Crystal & Symmetry & Functional & Remark & ΔE relative to the C2/m ordered structure (42% unlike pairs) [meV per atom] \\
\hline
Sc3InN4 & Cmmm & PBEsol0 & doubtful: it includes the strain energy of another functional's geometry & 2.724 \\